First-principles data

formula  symmetry  system  method  remark  result  lab value
orthorhombic ZrTaGa  Imma  -  r2SCAN  -  density of states N(E) averaged over approximately EF ± 0.2 eV 0.759 states/eV per atom; direction-averaged ωp 3.574 eV; direction-averaged ρλ 14.31 10⁻¹⁶ Ω m²  -
CoPt3Al4  R3  at 3 GPa  HSE06  -  density of states N(E) averaged over approximately EF ± 0.2 eV 0.430 states/eV per atom  -
cubic perovskite BaMoO₃  -  -2% strain applied along the [111] axis  HSE12s+SOC  -  density of states N(E) averaged over approximately EF ± 0.2 eV 0.322 states/eV per atom; strain energy 3.324 meV/atom; uniaxial stress (tension positive) -4.449 GPa  -
hexagonal indium metal  P6₃/mmc  initial symmetry P63/mmc  PBEsol  doubtful: the k-mesh, or the interpolation on it, may be too coarse  density of states N(E) averaged over approximately EF ± 0.2 eV 0.456 states/eV per atom  -
orthorhombic TiCuB  Cmcm  -2.25% (001) biaxial strain, out-of-plane dimension fixed  r2SCAN  -  density of states N(E) averaged over approximately EF ± 0.2 eV 0.318 states/eV per atom; strain energy 16.37 meV/atom; avg. in-plane stress (+ = tension) -11.39 GPa  -
cubic NbAgCu₄  F4̄3m  using the NbRuCu₄ cell parameters  WC  -  density of states N(E) averaged over approximately EF ± 0.2 eV 0.445 states/eV per atom  -
rhombohedral Ti₂BTe  R3̄m  using the Hf₂BTe cell parameters  WC  -  density of states N(E) averaged over approximately EF ± 0.2 eV 0.786 states/eV per atom; Fermi velocity averaged over the Fermi surface 2.811 10⁵ m/s  -
hexagonal Au₂Cu₃In  P6̄m2  -  SOGGA  -  density of states N(E) averaged over approximately EF ± 0.2 eV 0.287 states/eV per atom  -
trigonal EuMn₂Bi₂  P3̄m1  -  r2SCAN  not the ground state  density of states N(E) averaged over approximately EF ± 0.2 eV 0.556 states/eV per atom; spin polarization near the Fermi level -8.61 %; GH 21.56 GPa; aggregate Young's modulus Y (VRH) 54.54 GPa; elastic stiffness constant C11 69.69 GPa; elastic stiffness constant C12 24.69 GPa  -
TaRh2Al  Fm-3m  -  WC  -  density of states N(E) averaged over approximately EF ± 0.2 eV 1.070 states/eV per atom; Fermi velocity averaged over the Fermi surface 2.506 10⁵ m/s  -
ScZrAg4Ga2  P-6m2  -  r2SCAN  -  density of states N(E) averaged over approximately EF ± 0.2 eV 0.296 states/eV per atom  -
MnGaGe  P4/nmm  -  r2SCAN  -  density of states N(E) averaged over approximately EF ± 0.2 eV 0.507 states/eV per atom; spin polarization near the Fermi level -24.04 %; largest atomic spin magnetic moment 3.317 μB  ordered moment = 1.66 μB (Cu2Sb type, for Mn, M(I) site)
SrCa2Ga3  P4/mmm  -  WC  doubtful  density of states N(E) averaged over approximately EF ± 0.2 eV 0.566 states/eV per atom  -
tetragonal Li₂Cu  P4/mmm  using the Ag₂Cu cell parameters  r2SCAN  -  density of states N(E) averaged over approximately EF ± 0.2 eV 0.359 states/eV per atom; direction-averaged ωp 6.654 eV; intraband plasma frequency ωp (E ∥ ab) 7.114 eV; bare c-axis plasma frequency ωp,c 5.622 eV; direction-averaged ρλ 10.14 10⁻¹⁶ Ω m²; basal-plane ρλ 8.960 10⁻¹⁶ Ω m²  -
tetragonal MgNb₂Si₂  P4/mbm  -  PBEsol  -  density of states N(E) averaged over approximately EF ± 0.2 eV 0.688 states/eV per atom; GH 92.25 GPa; aggregate Young's modulus Y (VRH) 230.8 GPa; elastic stiffness constant C11 232.1 GPa; elastic stiffness constant C12 117.2 GPa; elastic stiffness constant C13 104.1 GPa  -
tetragonal Sc₂NbAlC  P4/mmm  -  LDA  -  density of states N(E) averaged over approximately EF ± 0.2 eV 0.553 states/eV per atom  -
monoclinic ditin trisulfide  C2/m  -  rVV10  doubtful: it relaxed to a cell whose proportions differ from the given one's by over 8%  density of states N(E) averaged over approximately EF ± 0.2 eV 0.369 states/eV per atom  -
L12 TiPt₃  -  -  HSE06  -  density of states N(E) averaged over approximately EF ± 0.2 eV 0.199 states/eV per atom; Fermi velocity averaged over the Fermi surface 3.803 10⁵ m/s  -
cubic TiAuCuZn  F4̄3m  -  PBEsol  -  density of states N(E) averaged over approximately EF ± 0.2 eV 0.455 states/eV per atom; Fermi velocity averaged over the Fermi surface 3.932 10⁵ m/s; GH 33.30 GPa; aggregate Young's modulus Y (VRH) 93.14 GPa; elastic stiffness constant C11 161.2 GPa; elastic stiffness constant C12 149.1 GPa  -
LaLiBi2  P4/nmm  on the lattice of LaPdBi2  WC  -  density of states N(E) averaged over approximately EF ± 0.2 eV 0.289 states/eV per atom  -
tetragonal MnV₃P₂  I4mm  -  LAK  -  density of states N(E) averaged over approximately EF ± 0.2 eV 0.626 states/eV per atom; spin polarization near the Fermi level 5.59 %; largest atomic spin magnetic moment 3.550 μB  -
tetragonal HfPdNi₂Ge₂  P4mm  (001)-plane biaxial strain: +3%  LDA  -  density of states N(E) averaged over approximately EF ± 0.2 eV 0.891 states/eV per atom; strain energy 9.903 meV/atom; avg. in-plane stress (+ = tension) 3.804 GPa  -
orthorhombic TaRuIrRh  Pmmm  -  SCAN+rVV10  -  density of states N(E) averaged over approximately EF ± 0.2 eV 0.644 states/eV per atom; Fermi velocity averaged over the Fermi surface 5.161 10⁵ m/s  -
Pt2ZrS3Se3  P3m1  at 2 GPa  r2SCAN  -  density of states N(E) averaged over approximately EF ± 0.2 eV 0.092 states/eV per atom  -
hexagonal ordered Ta₀.₄Nb₀.₆N  P6̄m2  -  WC  -  density of states N(E) averaged over approximately EF ± 0.2 eV 0.090 states/eV per atom  -
rhombohedral TaWTiC₃  R3  -  r2SCAN+SOC  -  density of states N(E) averaged over approximately EF ± 0.2 eV 0.815 states/eV per atom  -
NiPt2Zn  P4/mmm  -  WC  -  density of states N(E) averaged over approximately EF ± 0.2 eV 1.040 states/eV per atom; Fermi velocity averaged over the Fermi surface 3.369 10⁵ m/s; largest atomic spin magnetic moment 0.000 μB  -
HfPt  P21/m  -  WC  -  density of states N(E) averaged over approximately EF ± 0.2 eV 0.462 states/eV per atom; Fermi velocity averaged over the Fermi surface 4.143 10⁵ m/s  -
cubic RhY  Pm3̄m  using the RhIn cell parameters  LDA  doubtful  density of states N(E) averaged over approximately EF ± 0.2 eV 0.390 states/eV per atom; Fermi velocity averaged over the Fermi surface 4.262 10⁵ m/s  -
tetragonal BaMg₂CdGa  I4mm  -  OFR2  -  density of states N(E) averaged over approximately EF ± 0.2 eV 0.616 states/eV per atom  -
monoclinic SnGeSi  C2/m  (100)-plane biaxial strain: -2.4%  rev-vdW-DF2  -  density of states N(E) averaged over approximately EF ± 0.2 eV 0.048 states/eV per atom  -
tetragonal Sn₃Ge₂Pb  I4̄m2  -  rev-vdW-DF2  -  density of states N(E) averaged over approximately EF ± 0.2 eV 0.158 states/eV per atom; GH 19.28 GPa; aggregate Young's modulus Y (VRH) 49.04 GPa; elastic stiffness constant C11 64.31 GPa; elastic stiffness constant C12 16.93 GPa; elastic stiffness constant C13 26.57 GPa  -